DFT results

DFT-r2SCAN predicts that the O-P pair (OP–PIn) in cubic InP (F-43m) (charge +1, atom: P with 3 P at 2.25 Å, part of the defect) has a net Bader charge on P in the ground state of 0.06 e and a defect-induced change in the Bader charge on phosphorus of 0.88 e. r2SCAN+rVV10 gives the etch step (*Si)2(*SiCl)Si• + Cl2(g) → (*Si)2(*SiCl)SiCl + Cl(g) (the dangling bond taking Cl from Cl2) on Si(100)-(2×1), with one Cl on each dimer atom (1.18 nm² cell) (remark: not checked against measurements; without the halogen atom's spin-orbit coupling) a reactant adsorption energy (negative if bound) of -0.32 eV and an energy of reaction for infinitely separated reactants and products of -1.64 eV. DFT-HSE06 gives C on Hf's site near the interface of monoclinic HfO2(001) on amorphous SiO2 (interface 2 + 0.4 Å into m-HfO2, 7 oxygen neighbours) (remark: one site in one model; includes a wider rearrangement of the stack; involves a charge at which the stack's own anions bond to each other; this method missed its lab check) an effective correlation energy U_eff at charge state +1 of -0.12 eV. DD-PBE0 on HSE06 geometries gives a Ta interstitial (Ta(i)) in α-Al2O3 (charge +1, spin 1, about S6 symmetry, nucleus: Ta with 6 O at 2.15 Å and 2 Al at 2.30 Å, part of the defect and with the most spin) (remark: transition-metal guests' couplings missed their lab check; much of the isotropic part may be the PAW potential's error; the PAW potential made test molecules' isotropic parts too large; the orbital term is left out, and may be large; the isotropic part lacks core polarization) an isotropic part a_iso of the ¹⁸¹Ta hyperfine tensor of -638 MHz. DFT-HSE06 predicts that the O interstitial at the SiO2/Si0.5Ge0.5(001) interface (Si0.5Ge0.5 strained to Si) (d = 3.7 Å into a-SiO2 (interface 2), coordination 1 O + 1 Si for charge 0 and 2 Si for charge -2) (remark: one site in one model; shallow levels aren't counted; its depth differs with its charge) has a defect charge q stable over the whole Si0.5Ge0.5 bandgap of -2 e. r2SCAN+rVV10 gives a lone Ge ad-atom directly on AlN(10-10), with no layer in between a shortest interatomic distance to N at the equilibrium adsorption site (lowest in energy) of 2.20 Å, a height above the topmost atom of the clean surface at the most stable adsorption site of 1.63 Å, a Bader partial charge at the energetically preferred site of 0.09 e and a Hirshfeld spin moment (absolute value) of the adsorbed atom at its global-minimum adsorption site of 0.00 Bohr magnetons. r2SCAN on HSE06 geometries gives Os on Ga's site in wurtzite GaN (P63mc) (charge +2, spin 1/2, about Cs symmetry, nucleus: Ga with 4 N at 1.92 to 2.03 Å, 3.29 Å from the atom with the most spin, mean of 2 alike) a ⁶⁹Ga nuclear quadrupole coupling eQV_zz/h of 26.0 MHz and a local spin population from Voronoi analysis of 0.008 electrons. ωB97M-V/SMD//B3LYP-D4 with 12 explicit outer waters predicts that [SiO2(C6H5O3)(OH)]2− in water (tetrahedral, singlet, ligand bound by 1 phenolic O; ligand, in any protonation state: maltolate) (remark: a structure keeps a stray imaginary mode) has a net IAO charge on the outer-sphere waters of -0.70 e. r2SCAN on r2SCAN+rVV10 geometries gives a surface O atom (bonded to 3 Hf, and to B of the adsorbate; 1.1 Å below the adsorbate-free surface's top heavy atom) beside intact adsorbed BH3 on hydroxylated monoclinic HfO2(-111) surface (2.3 terminal OH/nm², 2.3 bridging OH/nm²) (at a coverage of 0.76/nm²) a net Bader charge of the oxygen atom in the ground state of -1.46 e and a QTAIM charge of O in the presence of the core hole, including the hole's charge of -0.89 e. DFT-r2SCAN gives O vacancy with added H near the amorphous La2O3/amorphous SiO2 interface (d_int = 1.6 Å (in a-SiO2, from interface #1)) (remark: one site in one model; the passivant doesn't stay bonded at the defect; the defect moves or rebonds away from this site; an unsure charge correction; its depth differs with its charge; the same calculation in HSE06 missed its lab check) a defect level (+3/+1) above EV of a-La2O3 of 2.04 eV. ωB97M-V/C-PCM//B3LYP-D4 predicts that the aqueous-phase hydrolysis of the Ga-O linkage by H3O⁺ in the Ga(OH)F(H2O)-OGa(OH)2(H2O) cluster representing Ga2O3 (3 extra explicit H2O, [etchant] = 1 M, hydrolysis pathway) (remark: this method missed its lab check; the change with temperature is unreliable; the metal has fewer neighbors than in many solids, so may react far more easily than its film; the metal may hold too few waters; ωB97M-V's barriers on metals are below measured ones; forms with a further bridge, which can be much lower, were left out) has a log₁₀(k_TST/s⁻¹) per bond (80 °C, [etchant] = 1 M) of 2.8 and a log₁₀(k_TST/s⁻¹) per bond (160 °C, [etchant] = 1 M) of 4.5. RPBE gives diffusion of the pair of substitutional S and a vacancy on Ni sites along the (011) twin boundary in MnP-type NiSi (remark: not checked against measurements; a path might leave an antisite behind) a migration barrier along [100] of 2.18 eV, a lowest-direction migration energy relative to bulk of 0.34 eV and a migration barrier in the easiest direction minus the bulk's, plus the segregation energy of -0.32 eV. HSE06 at r2SCAN's lattice predicts that P on Ge's site next to Y on Ge's site in alpha-quartz GeO2 (P3121) (charge 0, C1 symmetry, local vibrational mode: the 2nd highest of 9, mainly a stretch of O-P) (remark: its lab check passed, but had no case like this) has a harmonic wavenumber ν̃ of 1106 cm^-1. DFT-PBEsol predicts that the band of the rock of OH2 bonded to La (mixed with the wag of OH2 bonded to La; one mode per cell) at the reacting site after the step La-O-H* + Hf(NMe2)4 → La-O-Hf(NMe2)3* + HNMe2 (earlier: LaCp3 binds at O-H and loses Cp as CpH, then H2O replaces the grafted group's Cp with OH, releasing CpH (twice)) on α-cristobalite SiO2(101) with 4.9 single silanols per nm² (1.6 nm² cell) (remark: not checked against measurements; another conformer than in r2SCAN+rVV10; other bonds also changed, which the equation doesn't show; the product may have lower forms; rough, from few k-points) has an in-plane infrared intensity Ix + Iy per cell of 60 km/mol. ωB97M-V/C-PCM//B3LYP-D4 predicts that the aqueous cleavage of the Si-Si bond of SiH2(SiH3)-SiH3 (a cluster model of silicon) by water (2 further explicit waters, in pure water, direct path with no adduct) (remark: this method missed its lab check) has a free energy of the pre-reaction complex with respect to the isolated reactants at 25 °C of 30.4 kJ mol⁻¹, a TS ΔG relative to infinitely separated reactants, Si-O bond formation, Si-Si bond cleavage and H transfer, 25 °C of 161.7 kJ mol⁻¹ and a relative Gibbs energy of the post-reaction complex (25 °C, separated reactants as zero) of -44.2 kJ mol⁻¹. LAK on r2SCAN geometries gives a Ga atom (neighbours O at 1.87, 1.92, 1.96 and 1.97 Å; H at 1.69 Å; nearest metal Zn at 2.77 Å; 1.69 Å from the defect) at an O vacancy holding two H (charge 0; as two H on metals; the missing O was bonded to 3 Ga; nearest metals Ga at 1.8 Å, Ga at 2.1 Å, Ga at 2.2 Å, Ga at 3.1 Å and Zn at 3.4 Å) in gallium zinc oxide (amorphous, 5 Ga per 1 Zn) (remark: such values missed their lab check; a learned potential made the glass) a gallium-71 quadrupolar coupling C_Q of 16.3 MHz and an EFG tensor asymmetry of 0.48.